Computed values

Compound	Case	Method	Remark	ΔE<sub>B</sub>(In 1s, initial state) with respect to the pristine-film In average [eV]	Initial-state In 1s core-level shift (CLS) from the same atom's binding energy in the pristine structure [eV]
amorphous phase of InGaZnO<sub>4</sub> (3 K/ps quench)	In atom (bonded to 4 O and 1 H; to 5 O without the defect; 2.13 Å from the defect) at an O vacancy holding two H (charge 0; as two H on metals; the missing O was bonded to 3 In and 1 Zn; nearest metals Zn at 1.9 Å, In at 2.2 Å, In at 2.2 Å, In at 2.3 Å and Ga at 3.1 Å)	r²SCAN	not checked against measurements; a learned potential made the glass; with the core hole its sign may differ	0.38	0.40
amorphous In-Ga-Zn oxide (In:Ga:Zn = 4:1:1)	In atom (bonded to 6 O; 3.26 Å from the defect) at interstitial H (charge -1; as a hydroxyl; nearest metals Zn at 2.2 Å, In at 2.4 Å, In at 2.6 Å, Ga at 2.7 Å and Zn at 3.2 Å)	r²SCAN	not checked against measurements; a learned potential made the glass; the structure isn't a minimum in HSE06; metals trap two of the electrons, and in HSE06 such forms are almost never as stable as charge +1; includes a lasting rearrangement of the glass; without the cell's charged background, about 0.2 eV higher per unit of positive charge; with the core hole its sign may differ	0.05	0.20
amorphous indium gallium oxide with an atomic In:Ga ratio of 3:1	In atom (bonded to 6 O; 3.21 Å from the defect) at interstitial H (charge -1; as a hydroxyl; nearest metals Ga at 2.5 Å, Ga at 2.5 Å, In at 2.5 Å, In at 2.6 Å and In at 2.7 Å)	r²SCAN	not checked against measurements; a learned potential made the glass; metals trap two of the electrons, and in HSE06 such forms are almost never as stable as charge +1; without the cell's charged background, about 0.2 eV higher per unit of positive charge; with the core hole its sign may differ	0.32	0.24
amorphous In2O3	In atom (bonded to 5 O; 2.65 Å from the defect) at interstitial H (charge +1; as a hydroxyl; nearest metals In at 2.6 Å, In at 2.6 Å, In at 2.7 Å, In at 3.1 Å and In at 3.3 Å)	r²SCAN	not checked against measurements; a learned potential made the glass; without the cell's charged background, about 0.2 eV higher per unit of positive charge; with the core hole its sign may differ	0.20	0.38
amorphous In-Ga-Zn oxide (In:Ga:Zn = 2:1:2)	In atom (bonded to 5 O; 3.67 Å from the defect) at an O vacancy (charge +2; the missing O was bonded to 1 Ga and 3 Zn; nearest metals Ga at 1.8 Å, Zn at 2.0 Å, Zn at 2.2 Å, Zn at 2.7 Å and In at 3.6 Å)	r²SCAN	not checked against measurements; a learned potential made the glass; without the cell's charged background, about 0.2 eV higher per unit of positive charge; with the core hole its sign may differ	0.51	0.21
In-Ga-Zn oxide (amorphous, 4:2:3 metal atomic ratio)	In atom (bonded to 4 O; 3.99 Å from the defect) at an O vacancy holding one H (charge -1; as H on metal; the missing O was bonded to 2 In and 1 Ga; nearest metals In at 1.9 Å, In at 2.1 Å, Ga at 2.9 Å, In at 3.1 Å and Ga at 3.2 Å)	r²SCAN	not checked against measurements; a learned potential made the glass; it may ionize in a larger cell; metals trap two of the electrons, and in HSE06 such forms are almost never as stable as charge +1; includes a lasting rearrangement of the glass; without the cell's charged background, about 0.2 eV higher per unit of positive charge; with the core hole its sign may differ	0.33	-0.03
amorphous indium gallium oxide with an atomic In:Ga ratio of 1:1	In atom (bonded to 6 O; 2.70 Å from the defect) at interstitial H (charge -1; as a hydroxyl; nearest metals Ga at 2.4 Å, Ga at 2.5 Å, In at 2.7 Å, In at 2.7 Å and Ga at 2.7 Å)	r²SCAN	not checked against measurements; a learned potential made the glass; metals trap two of the electrons, and in HSE06 such forms are almost never as stable as charge +1; includes a lasting rearrangement of the glass; without the cell's charged background, about 0.2 eV higher per unit of positive charge; with the core hole its sign may differ	0.15	0.17
amorphous In-Ga oxide (In:Ga = 1:5)	In atom (with a share of the trapped electrons; neighbours O at 2.13, 2.14, 2.15, 2.24 and 2.49 Å; nearest metal Ga at 2.92 Å; 2.0 Å from the defect) at an O vacancy (charge 0; the missing O was bonded to 2 In and 2 Ga; nearest metals In at 2.0 Å, In at 2.0 Å, Ga at 2.1 Å, Ga at 2.5 Å and Ga at 3.1 Å)	r²SCAN	not checked against measurements; a learned potential made the glass; with the core hole its sign may differ	-0.12	0.01
amorphous In-Ga-Zn oxide (In:Ga:Zn = 3:1:1)	In atom (bonded to 6 O; 3.44 Å from the defect) at interstitial H (charge -1; as H on metal; nearest metals In at 1.8 Å, Ga at 1.8 Å, In at 3.1 Å, Ga at 3.1 Å and In at 3.4 Å)	r²SCAN	not checked against measurements; a learned potential made the glass; usually not the lowest form at this charge; without the cell's charged background, about 0.2 eV higher per unit of positive charge; with the core hole its sign may differ	-0.29	-0.03
amorphous indium zinc oxide with an atomic In:Zn ratio of 1:1	In atom (bonded to 6 O; 3.67 Å from the defect) at interstitial H (charge -1; as H on metal; nearest metals Zn at 1.7 Å, In at 1.8 Å, Zn at 2.5 Å, In at 2.8 Å and Zn at 3.3 Å)	r²SCAN	not checked against measurements; a learned potential made the glass; usually not the lowest form at this charge; without the cell's charged background, about 0.2 eV higher per unit of positive charge; with the core hole its sign may differ	-0.29	-0.02
In-Ga-Zn oxide (amorphous, 3:1:2 metal atomic ratio)	In atom (neighbours O at 2.07, 2.08, 2.16, 2.41 and 2.61 Å; H at 1.92 Å; nearest metal Zn at 3.24 Å; 1.92 Å from the defect) at an O vacancy holding one H (charge +1; as H on metal; the missing O was bonded to 3 In; nearest metals In at 2.0 Å, In at 2.0 Å, In at 2.2 Å, Ga at 3.5 Å and Zn at 3.7 Å)	r²SCAN	not checked against measurements; a learned potential made the glass; without the cell's charged background, about 0.2 eV higher per unit of positive charge; with the core hole its sign may differ	0.53	0.68
In-Ga-Zn oxide (amorphous, 3:2:1 metal atomic ratio)	In atom (bonded to 5 O; 3.83 Å from the defect) at an O vacancy (charge +2; the missing O was bonded to 3 In and 1 Ga; nearest metals Ga at 2.1 Å, In at 2.3 Å, In at 2.4 Å, In at 2.8 Å and Zn at 2.9 Å)	r²SCAN	not checked against measurements; a learned potential made the glass; includes a lasting rearrangement of the glass; without the cell's charged background, about 0.2 eV higher per unit of positive charge; with the core hole its sign may differ	0.18	-0.10
amorphous In-Ga-Zn oxide (In:Ga:Zn = 5:1:6)	In atom (bonded to 5 O; 3.85 Å from the defect) at interstitial H (charge -1; as a hydroxyl; nearest metals Zn at 2.1 Å, In at 2.4 Å, Zn at 2.5 Å, Zn at 2.6 Å and Zn at 2.9 Å)	r²SCAN	not checked against measurements; a learned potential made the glass; the structure isn't a minimum in HSE06; it may ionize in a larger cell; metals trap two of the electrons, and in HSE06 such forms are almost never as stable as charge +1; includes a lasting rearrangement of the glass; without the cell's charged background, about 0.2 eV higher per unit of positive charge; with the core hole its sign may differ	0.06	0.22
In-Ga-Zn oxide (amorphous, 2:1:1 metal atomic ratio)	In atom (bonded to 6 O; 3.03 Å from the defect) at interstitial H (charge -1; as a hydroxyl; nearest metals Zn at 2.5 Å, Ga at 2.8 Å, In at 2.8 Å, In at 3.0 Å and In at 3.0 Å)	r²SCAN	not checked against measurements; a learned potential made the glass; it may ionize in a larger cell; metals trap two of the electrons, and in HSE06 such forms are almost never as stable as charge +1; without the cell's charged background, about 0.2 eV higher per unit of positive charge; with the core hole its sign may differ	-0.37	0.05
In-Ga-Zn oxide (amorphous, 5:1:3 metal atomic ratio)	In atom (bonded to 5 O and 1 H; to 5 O without the defect; 1.93 Å from the defect) at an O vacancy holding one H (charge +1; as H on metal; the missing O was bonded to 3 In and 1 Zn; nearest metals Zn at 1.6 Å, In at 2.1 Å, In at 2.6 Å, Zn at 3.0 Å and In at 3.0 Å)	r²SCAN	not checked against measurements; a learned potential made the glass; without the cell's charged background, about 0.2 eV higher per unit of positive charge; with the core hole its sign may differ	0.19	0.15
In-Ga-Zn oxide (amorphous, 1:3:2 metal atomic ratio)	In atom (bonded to 6 O; 3.55 Å from the defect) at an O vacancy (charge +2; the missing O was bonded to 1 In and 2 Ga; nearest metals Ga at 2.2 Å, In at 2.6 Å, Ga at 3.0 Å, Zn at 3.4 Å and In at 3.5 Å)	r²SCAN	not checked against measurements; a learned potential made the glass; includes a lasting rearrangement of the glass; without the cell's charged background, about 0.2 eV higher per unit of positive charge; with the core hole its sign may differ	-0.06	0.00
amorphous In-Ga-Zn oxide (In:Ga:Zn = 2:1:3)	In atom (bonded to 5 O; 3.52 Å from the defect) at an O vacancy (charge +2; the missing O was bonded to 2 In and 2 Zn; nearest metals Zn at 2.5 Å, Zn at 2.5 Å, In at 2.5 Å, In at 3.0 Å and Zn at 3.1 Å)	r²SCAN	not checked against measurements; a learned potential made the glass; without the cell's charged background, about 0.2 eV higher per unit of positive charge; with the core hole its sign may differ	0.32	0.25
amorphous In-Ga-Zn oxide (In:Ga:Zn = 10:1:1)	In atom (with a share of the trapped electrons; neighbours O at 2.10, 2.13, 2.16 and 2.35 Å; nearest metal In at 2.83 Å; 3.87 Å from the defect) at interstitial H (charge -1; as a hydroxyl; nearest metals Ga at 2.4 Å, In at 2.8 Å, In at 3.0 Å, In at 3.1 Å and In at 3.1 Å)	r²SCAN	not checked against measurements; a learned potential made the glass; metals trap two of the electrons, and in HSE06 such forms are almost never as stable as charge +1; includes a lasting rearrangement of the glass; without the cell's charged background, about 0.2 eV higher per unit of positive charge; with the core hole its sign may differ	0.38	0.22